First-principles data

crystal; case; theory; remark; result
silver diffusion along the CSL heterointerface of Ru(0001) and Ti-terminated TiN(111); domain-matched at 16:13 surface unit cells, 13.9° twist, TiN carrying strains of 0.3% and 0.3%; DFT-r2SCAN; "this method missed its lab check; an idealized interface"; "migration barrier of the pair of substitutional Ag and a vacancy on Ru sites (along [2-1-10]) 2.38 eV; migration barrier of the pair of substitutional Ag and a vacancy on Ru sites (along [01-10]) 2.38 eV"
diffusion of Ag along the (11-22)[1-100] symmetric tilt GB in hcp Ru; -; DFT-PBEsol; the same calculation in r2SCAN missed its lab check; "migration barrier of the pair of substitutional Ag and a vacancy on Ru sites (along [1-100]) 2.24 eV; migration barrier of the pair of substitutional Ag and a vacancy on Ru sites (along [11-2-3]) 1.66 eV"